DFT results

With rev-vdW-DF2, we obtain for the Nb(CH₃)* → Nb* + CH₃* step on a NbSi₂(101̄2) surface terminated by Si and precovered with 9.8 Si atoms per nm² (1.53 nm² surface supercell) (remark: the surface itself rearranges) a Nb-C bond length in the transition state (breaking bond) of 3.11 Å, a magnitude of the TS imaginary frequency with the slab atoms held fixed of 90 cm^-1, a Bader charge on the adsorbate in the transition state (net) of 0.16 e and a change in forward activation energy on including zero-point energy of 0.06 eV.